According to ωB97M-V//ωB97X-D3(BJ), gaseous Co(acac)(CO) (name: (acetylacetonato)(carbonyl)cobalt) has a ground-state spin multiplicity of 3. According to ωB97M-V//ωB97X-D3(BJ), gaseous RuCl2F3 has a ground-state spin multiplicity of 4. According to ωB97M-V//ωB97X-D3(BJ), gaseous WBrCl4 has a ground-state spin multiplicity of 2. At the ωB97M-V//ωB97X-D3(BJ) level, gaseous W(CO)5(thf)⁺ (cation of: pentacarbonyl(tetrahydrofuran)tungsten) shows a ground-state spin multiplicity of 2. According to ωB97M-V//ωB97X-D3(BJ), gaseous V(N(CH3)2)4 has a ground-state spin multiplicity of 2. According to ωB97M-V//ωB97X-D3(BJ), gaseous MoH2(EtCp)(HCOO) has a ground-state spin multiplicity of 1. According to ωB97M-V//ωB97X-D3(BJ), gaseous CrCp(NH2)⁺ (cation of: amido(cyclopentadienyl)chromium) has a ground-state spin multiplicity of 4.